Computed values

Within HSE06, an O-on-N substitution neighboring a Zr-on-Al substitution in wurtzite aluminum nitride (energetically preferred configuration in each charge state) (remark: not checked against measurements) is found to have a lowest principal value of the force dipole tensor at defect charge q = -1, Fermi level at the top of the valence band (positive when it dilates the crystal) of 9.6 eV, a P2 (principal elastic dipole components ordered P1 ≤ P2 ≤ P3, positive = expansive), q = -1, EF = E_VBM of 21.9 eV and a most positive principal value of the elastic dipole tensor for charge state -1, Fermi level pinned at the VBM (positive for an expansive defect) of 23.1 eV.
the reaction HfH(NH2)CpCl* → HfHCpCl* + NH2* on Hf/N-terminated HfN(100) was studied in r2SCAN+rVV10//rev-vdW-DF2 (remark: this method puts whole depositions too far uphill), where its ΔrE for separately adsorbed species equals 0.71 eV.
Nb-substituted ZnO (P63mc, Zn-site dopant fraction 1.39%, dopant density 5.9×10²⁰ cm⁻³) (periodic neutral dopants, r2SCAN lattice of the undoped material, dopant site symmetry m, SOC not included) was studied in r²SCAN (remark: not checked against measurements; another form is close in energy, and other methods may prefer it), where its EF − E_CBM equals 1.201 eV.
Within r²SCAN, a Zn atom (bonded to 4 O; 2.83 Å from the defect) at an O vacancy (charge 0; the missing O was bonded to 3 In and 1 Zn; nearest metals In at 2.0 Å, In at 2.1 Å, In at 2.5 Å, Zn at 2.8 Å and In at 3.0 Å) in In-Zn-O in the amorphous phase (In:Zn at. ratio 2:1) (remark: such values missed their lab check; a learned potential made the glass; it may ionize in a larger cell) is found to have a QCC C_Q for Zn-67 of 22.0 MHz and an EFG asymmetry parameter η of 0.39.